DFT results

Crystal & Symmetry & System & Theory & Remark & Calculated band gap [eV] & measured \\
\hline
Cd$_3$HgSe$_4$ & R$\bar{3}$m, no. 166 & - & HSE06 & - & 0.00 & - \\
BaPbHf$_2$O$_6$ & P4/mmm, no. 123 & +0.8% biaxial strain in the (001) plane & HSE06@PBE & doubtful: the step to a band edge, which was taken from another method's bands, may not hold here & 4.84 & - \\
Fe$_9$PtNi$_2$ & P4/mmm, no. 123 & at 10 GPa & PBEsol & - & 0.00 & - \\
21R-SiC & R3m & +1% uniaxial strain along [0001] & PBEsol & - & 1.70 & unstrained SiC (21R, R3m): band gap = 2.86 eV (4.2 K, indirect, exciton gap (exciton binding energy not added)) \\
TlI & - & nanosheet, +2% biaxial strain in its plane & r2SCAN & - & 3.28 & - \\
LiH2OCl & Cmcm & - & PBEsol+D3 & - & 5.57 & - \\
Sc$_2$InGaO$_6$ & P$\bar{3}$m1, no. 164 & +0.75% uniaxial strain along [0001] & PBE & - & 2.00 & - \\
BaHfPt$_2$ & Amm2, no. 38 & - & SCAN & - & 0.00 & - \\
CdGeO$_3$ & R$\bar{3}$c, no. 167 & - & r2SCAN & - & 1.74 & - \\
Ga$_3$Ni$_2$ & P$\bar{3}$m1, no. 164 & on the lattice of Al3Ni2 & PBEsol & - & 0.00 & - \\
NiCO3 & R-3c & - & PBEsol & - & 1.42 & - \\
cubic SrTiO3 & Pm-3m & at 6 GPa & GW (G0W0@PBE) & - & 3.40 & SrTiO3 (cubic perovskite, Pm-3m) at ambient pressure: band gap = 3.2 eV \\